Calculated properties

| compound | system | method | remark | result |
|---|---|---|---|---|
| amorphous In-Zn oxide (In:Zn = 5:1) | O atom (of a hydroxyl; neighbours In at 2.23 Å (which has 6 O), In at 2.26 Å (5 O), In at 2.28 Å (5 O); H at 0.984 Å; 0.98 Å from the defect) at interstitial H (charge +1; as a hydroxyl; nearest metals In at 2.4 Å, In at 2.6 Å, Zn at 2.8 Å, In at 2.8 Å and In at 2.8 Å), 1 eV broadening, energy scale calibrated to ZnO's measured peak | r²SCAN with a full core hole | such values missed their lab check; a learned potential made the glass | leading-edge position of the O K-edge XAS at σ$_{abs}$ = 0.25 Mb 533.46 eV; centre of gravity of the oxygen K-edge X-ray absorption spectrum over 528–548 eV 539.22 eV; oxygen K-edge absorption peak energy (1st of 2 peaks) 536.2 eV; photon energy of O K-edge absorption peak 2 of 2 540.4 eV |
| ferroelectric Pca2_1 Hf$_{0.5}$Zr$_{0.5}$O$_{2}$(001) film sandwiched between Mo(110) electrodes under short-circuit conditions | 8 cation planes thick, ordered alloy, bcc Mo strained to fit the film, abrupt single-domain model, polarization counted from cubic fluorite, with Mo in place of all the outermost cations and 1 O added for each outermost cation at its top interface, polarized away from the top interface | PBEsol on r²SCAN+rVV10 geometries | not checked against measurements; sensitive to spin; the film became distorted at an interface | E$_{z}$ in the film (+z along the out-of-plane polarization) -6.5 MV/cm |
| gaseous Ni(OH)(iPr-amd)⁺ | quartet, cation of: (N,N'-diisopropylacetamidinato)(hydroxo)nickel | ωB97M-V//ωB97X-D3(BJ) | the doublet is spin-contaminated, so the true gap may differ much; a ground state's spin is unsure | E$_{el}$(doublet) − E$_{el}$(quartet) 0.07 eV |
| β-Si3N4(0001) with 6.0 Si-H and 6.0 NH per nm² | O atom (in HO2; bonded to O, and to Si of the surface) of reacted O2 (turned into HO2 (with H from the slab, on Si)), coverage 0.67 per nm² | HSE06 ΔSCF on r²SCAN+rVV10 geometries | its lab check passed, but had no case like this; other products may be lower; less sure, as electrons probably drifted into a level that the hole pulls down | E$_{B}$(O 1s) (adsorbate-free surface E$_{vac}$ = 0, calibrated to one experimental line) 537.33 eV |